crystal & symmetry & theory & calculated band gap [eV] \\
\hline
Sr$_3$CdF$_8$ & No. 221 & PBE0@PBE & 7.65 \\